Computed values

Crystal & Symmetry & Case & Theory & Remark & Result \\
\hline
β-Si3N4 & P63/m & Zn on Si's site, charge -1, spin 1/2, about Cs symmetry, nucleus: Zn with 4 N at 1.91 to 1.99 Å, part of the defect, 1.99 Å from the atom with the most spin & r²SCAN on HSE06 geometries & the isotropic part lacks core polarization & a_iso(⁶⁷Zn) -13.4 MHz; ⁶⁷Zn dipolar hyperfine coupling T (A∥ = a_iso + 2T) -2.62 MHz \\
gas-phase reaction NbCl4(OMe) → NbCl4 + OMe & - & - & ωB97M(2)//PBE0-D3(BJ) & not checked against measurements & bond strength as the dissociation enthalpy at T = 298 K 329.0 kJ/mol \\
bare α-quartz SiO2(0001), closed by siloxane bridges & - & recoil ejection of O from the surface, kick 50° from the outward normal at a random open azimuth to the O atom, which has 2 O-Si bonds to the surface and is outermost, 1.44 nm² cell at 0 K & r²SCAN+rVV10 on r²SCAN geometries & not checked against measurements & energy to remove a neutral O atom to infinity without relaxation 9.10 eV \\
amorphous HfO2 with 6.7 OH per nm² & - & reaction HfCp(OMe)3 → Hf(C5H5)(OMe)2* + OMe* (HfCp(OMe)3 = (cyclopentadienyl)trimethoxohafnium), 1.19 nm² cell & r²SCAN+rVV10 & this method missed its lab check on barriers; a lower path may exist; one patch of a glass that a learned potential made & transition-state energy relative to the adsorbed state 1.34 eV; ΔE‡ relative to the separated reactants -1.56 eV \\
gas-phase dissociation AsH2Ph⁺ → AsHPh + H⁺ & - & - & ωB97M-V//ωB97X-D3(BJ) & not checked against measurements & E_diss at 0 K 7.93 eV \\
gaseous Ge(OH)4 & - & name: tetrahydroxygermane & ωB97M-V without VV10//ωB97X-D3(BJ) & not checked against measurements & electronic contribution to the mean static polarizability 6.71 Å³ \\
antiparallel bilayer of SnS2 on HfS2 in AbC CbA stacking & - & sites lettered from the bottom, anions in capitals, strained to a common lattice & HSE06-D3(BJ) on r²SCAN+rVV10 geometries & not checked against measurements & dipole potential step (upper vacuum relative to lower vacuum) 44.7 mV \\
the aqueous cleavage of the Si-Br bond of SiH3-Br by water (helped by HF) & - & 3 further explicit waters, etchant at 1 mol/L, associative path & LC-ωPBE-D3(BJ)/SMD//B3LYP-D4 & this method missed its lab check; rough, as its top isn't a saddle & Δ‡G at 25 °C (greatest increase from the reactants or any preceding local minimum, counting those off the path) 32.0 kJ/mol; decadic logarithm of the Eyring–Polanyi rate per bond in s⁻¹ at 25 °C with etchant at 1 mol dm⁻³ 7.2 \\
Ru(0001)-p(2×2)-O (θ = 1/4, hcp sites) & - & C atom (bonded to 3 F and C) of intact adsorbed CF3COOH, coverage 0.99 per nm² & RPBE ΔSCF on r²SCAN+rVV10 geometries & not checked against measurements & C 1s binding energy shift with respect to C bound to 3 F and another C in gaseous CF3COOH (adsorbate-free surface's work function added) -1.83 eV \\
the reaction WO2Br* → WO2* + Br* on W(110) & - & - & harmonic transition-state theory on rev-vdW-DF2 & this method missed its lab check on barriers; an earlier saddle may be higher & lg(k_fwd/s⁻¹) at 200 °C 8.9; lg(k_fwd/s⁻¹) at 300 °C 9.5; lg(k_fwd/s⁻¹) at 400 °C 9.9; log10 of the reverse rate constant in s⁻¹ at 300 °C, per site at unit coverages 3.8 \\
non-crystalline In–Ga–Zn oxide with [In]:[Ga]:[Zn] = 1:1:2 & - & Zn atom (neighbours O at 1.97, 1.98, 2.01 and 2.02 Å; nearest metal Zn at 2.89 Å; 5.1 Å from the defect) at an O vacancy holding one H (charge 0; as H on metal; the missing O was bonded to 2 Ga and 1 Zn; nearest metals Ga at 1.9 Å, Zn at 2.5 Å, Ga at 2.7 Å, Zn at 3.1 Å and Zn at 3.2 Å) & HSE06 on r²SCAN geometries & a learned potential made the glass; this form is never the stable one in HSE06 & s-orbital spin population in the atom's PAW sphere 0.004 electrons; spin-up minus spin-down p occupancy of the atom's PAW sphere 0.003 electrons; net spin of d character in the atom's projector augmented-wave sphere 0.001 electrons \\
reaction MoHI3* + H* → MoI3* + H2* on the Mo(110) surface & - & - & RPBE//rev-vdW-DF2 & this method puts whole depositions too far uphill; a bond is so stretched that an adsorbate may be little more than its pieces & reaction energy with each species adsorbed separately 0.82 eV \\
gas-phase dissociation SF4Br⁺ (in loosely held pieces) → SF3Br⁺ + F & - & - & ωB97M-V//ωB97X-D3(BJ) & not checked against measurements & E_diss at 0 K 2.65 eV \\
layered hexagonal AlN alloyed with Sc (16.7% of the cation sublattice), flat layers imposed & - & clamped to the wurtzite phase's (0001) plane at -2% biaxial strain, one quasi-random Al40Sc8N48 cell & HSE06 on r²SCAN+rVV10 geometries & not checked against measurements & ΔE_v (E_v minus that of the wurtzite film, anion-referenced) 1.69 eV; lowest unoccupied eigenvalue with the wurtzite film's set to zero (anion alignment) -0.45 eV \\
gaseous Al(allyl)Me2⁺ & - & doublet, cation of: (allyl)dimethylaluminium & ωB97X-D3(BJ) & - & shortest distance from the central aluminum atom to a ligand carbon atom 1.916 angstrom; maximum Al–C distance (central atom to ligand) 2.556 angstrom; C–Al–C angle 143 deg; smallest C-Al-allyl angle 106 degrees; largest C-Al-allyl angle 111 degrees \\
amorphous InGaZnO4 & - & O atom (neighbours Zn at 1.97 Å (which has 3 O), Ga at 1.98 Å (5 O), Ga at 2.02 Å (5 O), In at 2.07 Å (5 O); 2.6 Å from the defect) at an O vacancy (charge +1; the missing O was bonded to 3 In and 1 Zn; nearest metals Zn at 1.8 Å, In at 2.2 Å, In at 2.4 Å, In at 2.5 Å and Zn at 3.0 Å) & LAK on r²SCAN geometries & not checked against measurements; a learned potential made the glass; this form is never the stable one in HSE06 & one-third of the trace of the ¹⁷O hyperfine tensor -50.3 MHz; smallest-magnitude principal value of the ¹⁷O hyperfine tensor -42.4 MHz; oxygen-17 principal hyperfine parameter A of intermediate magnitude -42.6 MHz; ¹⁷O hyperfine coupling A_zz (largest-magnitude principal value) -65.9 MHz \\